First-principles data

La2CrO6 (C2/c), (20-1) face / HSE06, as a correction to r2SCAN / HSE06 electron affinity 3.84 eV / IP_HSE06 7.38 eV
tetragonal BaWO4, (001) face / HSE06, as a correction to r2SCAN / HSE06 electron affinity 1.70 eV / IP_HSE06 8.13 eV
La3YO6 (R-3), (21-34) face / HSE06, as a correction to r2SCAN / HSE06 electron affinity -0.01 eV / ionization energy of the lowest-energy surface (HSE06) 5.38 eV
LiGaSe2 (Pna21), (010) surface / HSE06, as a correction to r2SCAN / HSE06 electron affinity 3.39 eV / ionization energy of the lowest-energy surface (HSE06) 6.60 eV
BaS3 (P-42_1m), (101) face / HSE06, as a correction to r2SCAN (remark: about 1.3 eV more on a face of like energy) / HSE06 electron affinity 2.57 eV / ionization energy of the lowest-energy surface (HSE06) 5.06 eV
HfZr3O8 (P-1), (112) face / HSE06, as a correction to r2SCAN / HSE06 electron affinity 2.57 eV / IP_HSE06 7.86 eV
Ba3CdTa2O9 (P-3m1), (01-12) face / HSE06, as a correction to r2SCAN / HSE06 electron affinity 1.35 eV / ionization energy of the lowest-energy surface (HSE06) 6.51 eV
Pb2WO5 (C2/m), (11-1) face / HSE06, as a correction to r2SCAN+U / HSE06 electron affinity 1.98 eV / IP_HSE06 5.97 eV
CaY2O4 (Fd-3m), (100) face / HSE06, as a correction to r2SCAN / HSE06 electron affinity 0.15 eV / IP_HSE06 5.96 eV
InAlN2 (Pna2_1), (100) face / HSE06, as a correction to r2SCAN / HSE06 electron affinity 3.44 eV / ionization energy of the lowest-energy surface (HSE06) 6.25 eV
CaNdMnTiO6 (Pc), (010) face / HSE06, as a correction to r2SCAN (remark: the crystal distorts in a learned potential; 4f levels left out) / HSE06 electron affinity 4.12 eV / IP_HSE06 6.00 eV
TlAlSiO4 (P2_1/c), (010) face / HSE06, as a correction to r2SCAN / HSE06 electron affinity 2.91 eV / IP_HSE06 7.73 eV
ilmenite-type MgSnO3 (R-3), (0001) face / HSE06, as a correction to r2SCAN / HSE06 electron affinity 2.44 eV / IP_HSE06 6.95 eV
La3VO6 (Cmc2_1), (110) face / HSE06, as a correction to r2SCAN (remark: about 0.8 eV more on a face of like energy) / HSE06 electron affinity 0.51 eV / IP_HSE06 3.10 eV
YVO4 (I4_1/amd), (100) face / HSE06, as a correction to r2SCAN / HSE06 electron affinity 4.11 eV / IP_HSE06 8.70 eV
ilmenite-type MgGeO3 (R-3), (0001) surface / HSE06, as a correction to r2SCAN / HSE06 electron affinity 0.65 eV / ionization energy of the lowest-energy surface (HSE06) 6.66 eV
PbZrO3 (Pbam), (001) face / HSE06, as a correction to r2SCAN (remark: from the mean of two faces 0.5 eV apart) / HSE06 electron affinity 1.47 eV / IP_HSE06 5.40 eV
GdNbO4 (I4_1/a), (001) face / HSE06, as a correction to r2SCAN / HSE06 electron affinity 2.85 eV / IP_HSE06 8.39 eV
Sc2GeO5 (C2/c), (100) surface / HSE06, as a correction to r2SCAN (remark: about 0.8 eV more on a face of like energy) / HSE06 electron affinity 1.45 eV / IP_HSE06 7.66 eV
RbCdBr3 (Pnma), (011) surface / HSE06, as a correction to r2SCAN (remark: about 0.3 eV less on a face of like energy) / HSE06 electron affinity 3.36 eV / ionization energy of the lowest-energy surface (HSE06) 7.43 eV
Sm2OS2 (P2_1/c), (011) face / HSE06, as a correction to r2SCAN (remark: about 0.8 eV more on a face of like energy; 4f levels left out) / HSE06 electron affinity 2.45 eV / ionization energy of the lowest-energy surface (HSE06) 5.82 eV
GdScO2 (R-3m), (01-12) surface / HSE06, as a correction to r2SCAN / HSE06 electron affinity 2.04 eV / IP_HSE06 2.63 eV
Cu2AlBS4 (I-4), (101) face / HSE06, as a correction to r2SCAN (remark: from the mean of two faces 0.3 eV apart) / HSE06 electron affinity 3.22 eV / ionization energy of the lowest-energy surface (HSE06) 6.24 eV
CdAlSbTe (R3m), (11-20) surface / HSE06, as a correction to r2SCAN / HSE06 electron affinity 3.67 eV / ionization energy of the lowest-energy surface (HSE06) 5.37 eV
Ca3V2O7 (Cmc2_1), (100) face / HSE06, as a correction to r2SCAN / HSE06 electron affinity 1.78 eV / IP_HSE06 3.97 eV
perovskite YGaO3 (Pnma), (100) surface / HSE06, as a correction to r2SCAN (remark: about 0.7 eV less on a face of like energy) / HSE06 electron affinity 1.91 eV / ionization energy of the lowest-energy surface (HSE06) 7.74 eV
Dy3BiO3 (C2/m), (31-2) face / HSE06, as a correction to r2SCAN (remark: 4f levels left out) / HSE06 electron affinity 2.70 eV / ionization energy of the lowest-energy surface (HSE06) 3.38 eV
CuAlTeSe (Cc), (010) face / HSE06, as a correction to r2SCAN / HSE06 electron affinity 3.60 eV / ionization energy of the lowest-energy surface (HSE06) 5.78 eV
CaGeO3 (C2/c), (10-1) face / HSE06, as a correction to r2SCAN / HSE06 electron affinity 3.46 eV / IP_HSE06 8.60 eV
Pb2HfTiO6 (I4mm), (110) face / HSE06, as a correction to r2SCAN / HSE06 electron affinity 2.07 eV / ionization energy of the lowest-energy surface (HSE06) 5.48 eV
HfSnO3 (Pbam), (010) surface / HSE06, as a correction to r2SCAN / HSE06 electron affinity 1.76 eV / IP_HSE06 5.10 eV
LiSi2N3 (Cmc2_1), (110) face / HSE06, as a correction to r2SCAN / HSE06 electron affinity -0.20 eV / ionization energy of the lowest-energy surface (HSE06) 6.31 eV